First-principles data

When a two-dimensional crystal of SnSSe is calculated with DFT-HSE06, the computed bandgap energy is 1.7 eV. We ran DFT-PBE on tetragonal Al4CuRu (P4/mmm) (-0.75% biaxial strain parallel to (110)) and found that its computed bandgap energy is 0.0 eV. When orthorhombic MnCaOS (Pmmm) is calculated with DFT-PBE, the computed bandgap energy is 0.0 eV. We ran DFT-PBEsol on orthorhombic MoW2S9 (Cmmm) (external pressure of 2 GPa) and found that its computed bandgap energy is 0.0 eV.